Simulation summary

a shorted capacitor of polar (Pca21) Hf0.5Zr0.5O2 (001) between W(110) electrodes, 8 cation planes thick, ordered alloy, bcc W strained to fit the film, abrupt single-domain model, polarization counted from cubic fluorite, with Ta in place of all the outermost cations and 1/2 O added for each outermost cation at its top interface, polarized away from the top interface by PBEsol on r2SCAN+rVV10 geometries (remark: not checked against measurements) -> Φ$_{n}$(top interface) − Φ$_{n}$(stoichiometric top interface) 0.45 eV
porous carbon-doped oxide (SiCOH) with a methyl-to-silicon ratio of 2:3 (Si$_{27}$C$_{18}$O$_{45}$H$_{54}$ supercell), reaction Si-CH3 + CH3OH → Si-OCH3 + CH4 of one molecule with one Si-CH3 bond, attack at the Si of one SiO3C1 unit, 1.84 Å bond picked for low saddle-point energy, leaving C attached to 3 H and 1 Si at 111°, 111° and 112° to this bond by r2SCAN+rVV10 (remark: this method missed its lab check on reaction energies; the glass is a bond-switching model) -> Gibbs free energy of reaction at 25 °C with the byproduct released to the gas phase and each gas at 1 bar -1.20 eV, Gibbs free energy of reaction at 400 °C with the byproduct released to the gas phase and each gas at 1 bar -1.11 eV, Gibbs free energy of reaction at 900 °C with the byproduct released to the gas phase and each gas at 1 bar -0.97 eV
indium gallium oxide (amorphous, 1 In per 2 Ga), In atom (with a share of the trapped electrons; neighbours O at 2.12, 2.14, 2.20 and 2.27 Å; nearest metal In at 2.78 Å; 6.19 Å from the defect) at interstitial H (charge -1; as a hydroxyl; nearest metals Ga at 2.3 Å, Ga at 2.5 Å, Ga at 2.5 Å, Ga at 2.6 Å and In at 3.0 Å) by r2SCAN ΔSCF (remark: not checked against measurements; a learned potential made the glass; metals trap two of the electrons, and in HSE06 such forms are almost never as stable as charge +1; includes a lasting rearrangement of the glass; without the cell's charged background, about 0.2 eV higher per unit of positive charge) -> In 3d chemical shift in binding energy, referenced to the average of all In sites in the defect-free film -0.57 eV
bare α-Al2O3(0001), band of the C-H stretch of CH3 bonded to Si (the higher in wavenumber of 2 such; one mode per cell) at the reacting site after the step SiMe3Cl → SiMe3* + Cl*, 1.4 nm² cell by r2SCAN+rVV10 (remark: not checked against measurements; other bonds also changed, which the equation doesn't show; the product may have lower forms) -> IR intensity per cell with the field normal to the surface 2.3 km/mol
reactant complex of the gas-phase protolysis CuI + (CH3)3CNH2 → Cu((CH3)3CNH) + HI, spin singlet by PBE0-D3(BJ)//ωB97X-D3(BJ) (remark: not checked against measurements) -> 298 K enthalpy referenced to the isolated reactants -169.7 kJ/mol
polar orthorhombic (Pca21) ZrO2 with Be on 3.12% of the cation sites and compensating vacancies on 1.56% of the O sites, (111) film at +2% biaxial strain, one quasi-random Zr31BeO63 cell, uniform polarization reversal with the polar and spacer layers swapping roles by HSE06 on r2SCAN+rVV10 geometries -> theoretical band gap (at the transition state) 5.47 eV
gas-phase abstraction NbH3Cp2 + Cl → NbH2Cp2 + HCl by ωB97M-V//ωB97X-D3(BJ) (remark: this method missed its lab check on transition metals' reaction enthalpies) -> enthalpy change of the reaction at 298 K -182.4 kJ/mol, Δ$_{r}$G(100 °C, 1 bar) -193.8 kJ/mol, Δ$_{r}$G(200 °C, 1 bar) -196.7 kJ/mol, Δ$_{r}$G(300 °C, 1 bar) -199.5 kJ/mol, Δ$_{r}$G(400 °C, 1 bar) -202.2 kJ/mol
wurtzite GaN, Ca substitutional on Ga complexed with a Ca substitutional on Ga, charge -1, spin 1/2, about Cs symmetry, nucleus: Ga with 4 N at 1.94 to 1.95 Å, 4.49 Å from the atom with the most spin, mean of 2 alike by HSE06 (remark: the isotropic part lacks core polarization) -> isotropic hyperfine parameter a(⁶⁹Ga) -3.20 MHz, Ga-69 dipolar hyperfine constant A$_{dip}$ (A∥ = A$_{iso}$ + 2A_dip) 0.23 MHz
the reaction Cu(dmap)2* → Cu(CH3N(CH3)CH2CH(CH2)O)(dmap)* + H* on Al-terminated θ-CuAl2(001) precovered with 5.5 C2H5 per nm², 1.83 nm² cell, dmap: 1-dimethylamino-2-propoxide by harmonic transition-state theory on RPBE//rev-vdW-DF2 (remark: the surface itself rearranges; the layer rearranges into a higher form than its reference, and a lower one may exist; an adsorbed state may be short-lived; it may split as it lands; may be too fast, as any rise to the separated fragments isn't counted; the reactant is unbound in this method, so this means little) -> log10 of the forward rate coefficient in s⁻¹ at 200 °C -0.5, log10 of the forward rate coefficient in s⁻¹ at 300 °C 2.0, log10 of the forward rate coefficient in s⁻¹ at 400 °C 3.7
HCOOH* dissociation to HCOO* and H* on the Rh(211) surface at a Cp precoverage of 1.7 nm⁻², in-plane cell area 1.78 nm² by RPBE//rev-vdW-DF2 (remark: not checked against measurements; the search may have missed a lower arrangement of the layer) -> ΔE$_{r}$ (each adsorbed species calculated separately) -1.00 eV
the reaction Ti(CH3)Cl3* → Ti(CH3)Cl2* + Cl* on Si/Ti-terminated Ti5Si3(0001) by rev-vdW-DF2 (remark: this method puts whole depositions too far uphill; the program warned about an electronic state) -> ΔE$_{r}$ (each adsorbed species calculated separately) -1.91 eV
balanced reaction PtF$_{6}$(g) + 3 SiH(CH$_{3}$)$_{3}$(g) ⟶ Pt(s) + 3 HF(g) + 3 SiF(CH$_{3}$)$_{3}$(g) by CCSD(T) with measured sublimation enthalpies -> reaction enthalpy at 298 K -15.89 eV
Hf$_{0.5}$Zr$_{0.5}$O$_{2}$/SiO$_{2}$ bilayer on (001) silicon, O atom (bonded to 1 H at 0.98 Å, 2 Hf at 2.19 to 2.48 Å and 1 Zr at 2.32 Å; bonded to the added H; 2.1 Å into the amorphous Hf0.5Zr0.5O2 from the SiO2/Hf0.5Zr0.5O2 interface nearest the channel's lower face) at interstitial H (charge +1; 1.4 Å into the amorphous Hf0.5Zr0.5O2 from the SiO2/Hf0.5Zr0.5O2 interface nearest the channel's lower face) in a stack by r2SCAN ΔSCF on HSE06 geometries (remark: atoms' shifts narrowly missed their lab check; one small model of the interface; a final state kept from drawing electrons into an empty level; without the defect, a final state kept from drawing electrons into an empty level) -> O 1s binding energy shift with respect to the same atom without the defect 1.87 eV
H atom adsorbed on Ir(211) precovered with 2.2 methylcyclopentadienyl (MeCp) groups per nm², in-plane cell area 1.82 nm² by optB88-vdW//rev-vdW-DF2 (remark: the same calculation in rev-vdW-DF2 missed its lab check on clean surfaces) -> formation energy with H$_{2}$(g) as the reference state -0.61 eV
α-cristobalite SiO$_{2}$(101) with 4.9 Q³ silanols/nm², Br atom (in a molecule with no bond to the surface; bonded to 3 F) of intact adsorbed BrF3, at a coverage of 0.61/nm² by r2SCAN on r2SCAN+rVV10 geometries -> net Bader charge of the bromine atom in the ground state 1.54 e
reaction Hf(NH2)CpCl3* → Hf(NH2)CpCl2* + Cl* on Hf/N-terminated HfN(100) by harmonic transition-state theory on optB88-vdW//rev-vdW-DF2 (remark: the same calculation in rev-vdW-DF2 missed its lab check on barriers) -> log10 of the forward rate coefficient in s⁻¹ at 200 °C 7.3, log10 of the forward rate coefficient in s⁻¹ at 300 °C 8.2, log10 of the forward rate coefficient in s⁻¹ at 400 °C 8.8, log10 of the site-normalized backward rate constant in s⁻¹ at unit coverages, 300 °C 2.9
Ir dissolved interstitially in a-Si:H with 10% H, E$_{F}$ = (E$_{VBM}$ + E$_{CBM}$)/2 by HSE06 on r2SCAN geometries (remark: not checked against measurements; a learned potential made the glass; no lower charge was tried; an electronic state is unsure) -> charge state with the lowest formation energy 0.00 e
a-HfO$_{2}$/1L-WS$_{2}$ heterostructure, O vacancy (charge +2; 4.2 Å into the amorphous HfO2 from the interface; nearest its centre are O at 1.8 Å, Hf at 2.3 Å and O at 2.4 Å) in a stack by PBEsol on HSE06+D3(BJ) geometries (remark: atoms' shifts narrowly missed their lab check; one small model of the interface) -> defect-induced initial-state O 1s CLS of a single atom at 1.8 Å from the centre of the defect 1.03 eV, defect-induced initial-state Hf 4f CLS of a single atom at 2.3 Å from the centre of the defect 0.49 eV, defect-induced initial-state O 1s binding-energy shift for one atom 2.4 Å from the defect center (lower-valued of 2 site types at that distance) 0.52 eV, defect-induced ΔE$_{B}$(O 1s) (initial state, one atom 2.4 Å from the defect center, higher of 2 distinct values there) 0.82 eV, defect-induced initial-state Hf 4f CLS of a single atom at 2.4 Å from the centre of the defect 0.53 eV, defect-induced initial-state Hf 4f CLS of a single atom at 2.5 Å from the centre of the defect 0.73 eV
amorphous indium gallium zinc oxide with an atomic ratio of In:Ga:Zn = 4:1:1, O atom (neighbours Zn at 1.90 Å (which has 3 O), In at 2.11 Å (5 O), In at 2.14 Å (6 O), In at 2.46 Å (6 O); 2.28 Å from the defect) at an O vacancy (charge +2; the missing O was bonded to 2 In and 1 Zn; nearest metals In at 2.3 Å, Zn at 2.4 Å, In at 2.6 Å, Zn at 2.9 Å and In at 3.1 Å) by r²SCAN (remark: such values missed their lab check; a learned potential made the glass; the sign means little, as η is near 1) -> C_Q (e²qQ/h) of ¹⁷O 1.74 MHz, quadrupolar asymmetry parameter η$_{Q}$ 0.97
the reaction CH2CHCHC* → CHCHCHC* + H* on Al-terminated Ni2Al3(10-11) by rev-vdW-DF2 (remark: this method missed its lab check) -> reaction barrier measured from the adsorbed reactant 0.89 eV
gallium zinc oxide (amorphous, 2 Ga per 1 Zn), Ga atom (bonded to 4 O; 3.57 Å from the defect) at an O vacancy (charge +2; the missing O was bonded to 2 Ga and 1 Zn; nearest metals Ga at 1.9 Å, Ga at 2.2 Å, Zn at 2.5 Å, Ga at 3.4 Å and Ga at 3.5 Å) by r²SCAN (remark: such values missed their lab check; a learned potential made the glass; the sign means little, as η is near 1) -> gallium-71 quadrupolar coupling C_Q -8.2 MHz, quadrupolar asymmetry parameter η$_{Q}$ 0.92
BCoRe [Pnma] by RPBE (remark: not checked against measurements; the lattice has imaginary phonons at 295 K in one or more functionals) -> spin-summed Fermi surface area 21.4 Å⁻², mean Fermi velocity v$_{F}$ 2.18 ×10⁵ m/s, g(E$_{F}$), electronic density of states per atom at the Fermi level 0.679 states/(eV atom)
Ruddlesden–Popper (RP) compound Ca$_{5}$Zr$_{4}$O$_{13}$, stress σ = 0 by PBEsol (remark: not checked against measurements) -> formation energy with respect to 4 perovskite CaZrO$_{3}$ + 1 rock-salt CaO 207.9 meV per formula unit
Si(100)-(2×1), with one F on each dimer atom, N atom (bonded to 2 C and Zr; one of 2 alike) of intact adsorbed ZrCp(NMe2)3, coverage 0.85 per nm² by r2SCAN ΔSCF on r2SCAN+rVV10 geometries (remark: its lab check passed, but had no case like this; at best metastable, as a reacted form is lower) -> N 1s core ionization energy (relative to the vacuum level of the surface with no adsorbate, calibrated using one experimental peak) 403.44 eV